DFT results

We ran DFT-r2SCAN on KPdH2 (Cmcm) and found that its volume is 18.0 Å³ per atom. When potassium niobium selenide (KNbSe₂) (No. 186) is calculated with r2SCAN+rVV10, an upper bound, the depth of the polar well is -2.6 meV per atom. When radium lead fluoride (RaPb₂F₆) (No. 139) is calculated with r2SCAN+rVV10, the static permittivity is 30.5. We ran DFT-r2SCAN on full-Heusler SnHgBa₂ and found that its density is 6.55 g/cm³, its energy above competing phases is -32 meV/atom and its cohesive energy is 2.70 eV/atom.